Computed values

compound & symmetry & system & method & remark & energy change per interstitial atom on starting instead at the ML-potential-chosen site [eV] \\
\hline
AlIr & Pm3̄m, #221 & randomly located nitrogen interstitial defects (N_i), 2.8 for every 100 sites of the host lattice, starting from the site picked by a density functional theory search & LDA on PBEsol geometries & the interstitials may not be on their most stable site; many interstitials left their starting site & 0.03 \\